First-principles data

Sc₅Ge₃ (space group P6₃/mcm), DFT-r2SCAN optimised crystal structure by r²SCAN + SOC => v_F (Fermi-surface average) 2.11 ×10⁵ m/s
Lu₄B₃C₄ (space group P1̄), r2SCAN-relaxed structure, a < b < c by DFT-HSE06 => v_F (Fermi-surface average) 7.51 ×10⁵ m/s
Al₂Ni₆Y₃ (space group Im3̄m), DFT-r2SCAN optimised crystal structure by DFT-PBEsol => v_F (Fermi-surface average) 2.57 ×10⁵ m/s
MoZrGe (space group Pnma), r²SCAN geometry, b < a < c setting by DFT-r2SCAN => v_F (Fermi-surface average) 4.16 ×10⁵ m/s